formula & system & method & remark & activation barrier from the separately adsorbed reactants [eV] \\
\hline
reaction Cu(hfac)(vtms)* + H* → Cu(vtms)* + Hhfac* on Cu(111) & Hhfac: hexafluoroacetylacetone (enol), hfac: hexafluoroacetylacetonate, vtms: vinyltrimethylsilane, SiC5H12 & rev-vdW-DF2 & this method missed its lab check; the saddle is only one stage's, and another may be higher; DFT didn't follow the whole path & 0.88 \\
reaction NiCl2* + Si* → NiCl* + SiCl* on Ni/Si-terminated NiSi(010) (axes b < a < c) & - & rev-vdW-DF2 & this method missed its lab check; the barrier may be too low, as DFT didn't follow the whole path & 0.34 \\
reaction Cu(hfac)2* + H* → Cu(hfac)* + Hhfac* on Al/Cu-terminated θ-CuAl2(101) & Hhfac: hexafluoroacetylacetone (enol), hfac: hexafluoroacetylacetonate & r2SCAN+rVV10//rev-vdW-DF2 & the same calculation in rev-vdW-DF2 missed its lab check; a bond is so stretched that an adsorbate may be little more than its pieces; the barrier may be far too high, as the path may not begin at the reactant's lowest pose; only an estimate, as no saddle converged & 1.60 \\
reaction Rh(C2H4)2(Cp)* + O* → Rh(C2H4)2* + cyclo[CH(O)CHCHCHCH]* on Rh(111) precovered with 10.2 O per nm² & supercell area of 1.57 nm² & r2SCAN+rVV10//rev-vdW-DF2 & the same calculation in rev-vdW-DF2 missed its lab check on clean surfaces' barriers; includes a transfer of charge that depends on the cell, and is probably overstated; the energy of spin polarization is rev-vdW-DF2's; only an estimate, as no saddle converged; the slab's lower magnetic state isn't used & 1.54 \\
NiCl$_2$ + B → NiCl + BCl reaction with all species adsorbed on Ni(111) & - & rev-vdW-DF2 & this method missed its lab check; the saddle is only one stage's, and another may be higher; a lower path, on which other bonds change too, may exist; DFT didn't follow the whole path & 0.49 \\
reaction Ir(C2H4)2(Cp)* + H* → Ir(C2H4)2* + CpH* on Ir(211) precovered with 5.5 H per nm² & supercell area of 1.82 nm² & r2SCAN+rVV10//rev-vdW-DF2 & the same calculation in rev-vdW-DF2 missed its lab check on clean surfaces' barriers; an adsorbate's ring lies on the surface, and has nearly left its metal; an earlier saddle may be higher & 0.76 \\
reaction Zr(C2H5)Cp2Cl* + H* → ZrCp2Cl* + C2H6* on Al-terminated D023-ZrAl3(110) & - & rev-vdW-DF2 & this method missed its lab check; a lower minimum lies just before the saddle & 0.63 \\
NH$_3$* + Br* → NH$_2$* + HBr* on the Si-terminated HfSi(210) surface (b < c < a) & - & RPBE//rev-vdW-DF2 & a lower path, on which other bonds change too, may exist & 2.35 \\
the reaction Ni(CH2CHCH2)(Cp)* + H* → Ni(Cp)* + CH3CHCH2* on Al/Ni-terminated NiAl(110) precovered with 10.7 H per nm² & 0.94 nm² cell & optB88-vdW//rev-vdW-DF2 & the same calculation in rev-vdW-DF2 missed its lab check on clean surfaces' barriers; the path may rise further; only an estimate, as no saddle converged & 0.25 \\
surface reaction MoCl$_5$* + SiH$_3$* → MoCl$_4$* + SiH$_3$Cl* on the mixed Mo/Si-terminated (110) surface of tetragonal MoSi$_2$ & - & r2SCAN+rVV10//rev-vdW-DF2 & the same calculation in rev-vdW-DF2 missed its lab check & 0.57 \\
reaction Ti(CH3)2Cp2* + H* → Ti(CH3)2(Cp)* + CpH* on Si/Ti-terminated C54-TiSi2(131) (axes a < b < c) & - & optB88-vdW//rev-vdW-DF2 & the same calculation in rev-vdW-DF2 missed its lab check; the path may rise further; only an estimate, as no saddle converged & 0.51 \\
reaction AlCl* + H* → Al* + HCl* on Al/Cu-terminated η2-CuAl(001) (axes b < c < a) & - & rev-vdW-DF2 & this method missed its lab check & 1.80 \\
reaction Mo(C6H6)2* + O* → Mo(C6H6)* + cyclo[CH(O)CHCHCHCHCH]* on Mo(111) & - & r2SCAN+rVV10//rev-vdW-DF2 & the same calculation in rev-vdW-DF2 missed its lab check; the path may rise further; only an estimate, as no saddle converged & 0.85 \\
reaction TiCpCl3* + SiCl3* → TiCpCl2* + SiCl4* on Si/Ti-terminated Ti5Si3(0001) & - & optB88-vdW//rev-vdW-DF2 & the same calculation in rev-vdW-DF2 missed its lab check; the program warned about an electronic state; close to its periodic image, so may depend on the cell's size; only an estimate, as no saddle converged & 1.81 \\
reaction NiCl* + H* → Ni* + HCl* on Al-terminated Ni$_2$Al$_3$(10-11) & - & rev-vdW-DF2 & this method missed its lab check; the path's real top is probably higher; only an estimate, as no saddle converged & 2.39 \\
reaction SiF* + H* → HF* + Si* on Pt(111) & - & r2SCAN+rVV10//rev-vdW-DF2 & the same calculation in rev-vdW-DF2 missed its lab check & 2.46 \\